First-principles data

rhombohedral Nb$_{3}$C$_{2}$ [#167]
functional: HSE
density of states within about 0.2 eV of the Fermi energy: 0.428 states/eV per atom

monoclinic ordered NiTe$_{0.25}$S$_{0.75}$ [#6], +1.5% uniaxial strain along [100]
functional: DFT-LDA
density of states within about 0.2 eV of the Fermi energy: 0.733 states/eV per atom

CaMg2Cd3 [P4/mmm]
functional: optPBE-vdW
density of states within about 0.2 eV of the Fermi energy: 0.370 states/eV per atom

Hf4CuGaC2 [P-6m2]
functional: SCAN
density of states within about 0.2 eV of the Fermi energy: 0.459 states/eV per atom

hexagonal CoSn [#194]
functional: SOGGA
density of states within about 0.2 eV of the Fermi energy: 0.975 states/eV per atom
average electron speed at the Fermi level: 3.197 10⁵ m/s

tetragonal CoSc$_{2}$ [#140]
functional: HSE
density of states within about 0.2 eV of the Fermi energy: 0.825 states/eV per atom

tetragonal BaMgAu$_{2}$Ga [#119]
functional: HSE12
density of states within about 0.2 eV of the Fermi energy: 0.376 states/eV per atom

orthorhombic Hf$_{5}$Cr [#65], on the lattice of Ti5Cr
functional: DFT-LDA
density of states within about 0.2 eV of the Fermi energy: 1.044 states/eV per atom

tetragonal TiPt$_{8}$ [#139]
functional: optB88-vdW
density of states within about 0.2 eV of the Fermi energy: 0.963 states/eV per atom

orthorhombic RuRhPtAl$_{3}$ [#38], +3% biaxial strain in the (001) plane, other dimensions held
functional: vdW-DF-cx
density of states within about 0.2 eV of the Fermi energy: 0.247 states/eV per atom

orthorhombic AgCuAu$_{2}$ [#25]
functional: GGA-PBEsol
density of states within about 0.2 eV of the Fermi energy: 0.287 states/eV per atom
average electron speed at the Fermi level: 10.35 10⁵ m/s
Hill shear modulus: 35.63 GPa
VRH Young's modulus: 99.31 GPa
orientationally averaged unscreened plasma frequency: 7.749 eV
ρ$_{0λ}$ averaged over transport directions: 9.628 10⁻¹⁶ Ω m²

tetragonal Sc$_{3}$Ru$_{2}$Al [#123]
functional: SG4
density of states within about 0.2 eV of the Fermi energy: 0.513 states/eV per atom
Hill shear modulus: 59.56 GPa
VRH Young's modulus: 153.4 GPa
elastic constant C$_{11}$: 217.5 GPa
elastic constant C$_{12}$: 79.55 GPa
elastic constant C$_{13}$: 86.37 GPa

rhombohedral SrNiZn$_{2}$ [#160], on the lattice of SrNiCu2
functional: HSE
density of states within about 0.2 eV of the Fermi energy: 0.410 states/eV per atom
average electron speed at the Fermi level: 7.123 10⁵ m/s

tetragonal FeCo$_{2}$Pt [#123]
functional: DFT-LDA
density of states within about 0.2 eV of the Fermi energy: 1.131 states/eV per atom
average electron speed at the Fermi level: 2.972 10⁵ m/s
spin polarization P close to the Fermi level: -42.30 %
maximum local spin moment: 2.700 μB

tetragonal CaLi$_{2}$AlS$_{4}$ [#121]
functional: PBEsol+D3(BJ)+SOC
density of states within about 0.2 eV of the Fermi energy: 0.813 states/eV per atom

fluorite-type PtAl$_{2}$ [#225], +2.25% shear strain between [001] and [110]
functional: r²SCAN
density of states within about 0.2 eV of the Fermi energy: 0.378 states/eV per atom
average electron speed at the Fermi level: 10.32 10⁵ m/s
strain-induced change in total energy: 1.420 meV/atom
shear stress: 1.125 GPa

tetragonal La$_{3}$Zn$_{2}$Si [#123]
functional: r²SCAN
density of states within about 0.2 eV of the Fermi energy: 1.014 states/eV per atom
orientationally averaged unscreened plasma frequency: 3.659 eV
bare in-plane plasma frequency ω$_{p}$,ab: 4.080 eV
free-carrier plasma energy in the c direction: 2.622 eV
ρ$_{0λ}$ averaged over transport directions: 13.98 10⁻¹⁶ Ω m²
in-plane ρ$_{0}$ × λ (⊥ c): 10.98 10⁻¹⁶ Ω m²

VIr2Zn [P4/mmm]
functional: AM05
density of states within about 0.2 eV of the Fermi energy: 0.749 states/eV per atom
average electron speed at the Fermi level: 5.054 10⁵ m/s

tetragonal CoCuAl [#107], -3.6% uniaxial strain along [110], other dimensions held
functional: HISS
density of states within about 0.2 eV of the Fermi energy: 0.254 states/eV per atom
average electron speed at the Fermi level: 7.989 10⁵ m/s

orthorhombic Ta$_{4}$RhCu [#65]
functional: HSE
density of states within about 0.2 eV of the Fermi energy: 0.588 states/eV per atom

orthorhombic MgRhZn [#38], +2% biaxial strain in the (100) plane
functional: r2SCAN+rVV10
density of states within about 0.2 eV of the Fermi energy: 0.245 states/eV per atom

hexagonal ordered Hf$_{0.5}$Zr$_{0.5}$N [#194]
functional: LDA+SOC
density of states within about 0.2 eV of the Fermi energy: 0.116 states/eV per atom

tetragonal HfW$_{2}$VC$_{4}$ [#139]
functional: GGA-PBEsol
density of states within about 0.2 eV of the Fermi energy: 0.477 states/eV per atom
Hill shear modulus: 202.9 GPa
VRH Young's modulus: 506.8 GPa
elastic constant C$_{11}$: 716.9 GPa
elastic constant C$_{12}$: 136.6 GPa
elastic constant C$_{13}$: 140.1 GPa

hexagonal Mg$_{6}$PdIn$_{2}$ [#189]
functional: r²SCAN
density of states within about 0.2 eV of the Fermi energy: 0.324 states/eV per atom

tetragonal MgGa$_{4}$ [#87]
functional: BLYP
density of states within about 0.2 eV of the Fermi energy: 0.436 states/eV per atom

hexagonal Au$_{3}$Ag$_{2}$In [#187]
functional: HSE
density of states within about 0.2 eV of the Fermi energy: 0.237 states/eV per atom

cubic NdIr$_{2}$ [#227]
functional: GGA-PBEsol
density of states within about 0.2 eV of the Fermi energy: 2.261 states/eV per atom
spin polarization P close to the Fermi level: 81.88 %
maximum local spin moment: 3.147 μB

trigonal EuMn$_{2}$P$_{2}$ [#164]
functional: GGA-PBEsol
density of states within about 0.2 eV of the Fermi energy: 0.852 states/eV per atom
spin polarization P close to the Fermi level: 38.64 %
maximum local spin moment: 6.572 μB

TaV3CN3 [P4mm]
functional: HSE
density of states within about 0.2 eV of the Fermi energy: 0.562 states/eV per atom

tetragonal La$_{2}$RhCuC [#123], on the lattice of La2RhAuC
functional: r2SCAN+D3(BJ)+SOC
density of states within about 0.2 eV of the Fermi energy: 0.407 states/eV per atom

rhombohedral ScCuGa$_{2}$ [#166]
functional: MS-PBEl
density of states within about 0.2 eV of the Fermi energy: 0.381 states/eV per atom
average electron speed at the Fermi level: 6.629 10⁵ m/s

In2Ga2Sb3As [P3m1], +3% biaxial strain in the (0001) plane, other dimensions held
functional: HSE
density of states within about 0.2 eV of the Fermi energy: 0.044 states/eV per atom
strain-induced change in total energy: 18.80 meV/atom
average of the two in-plane principal stresses (tension taken as positive): 3.076 GPa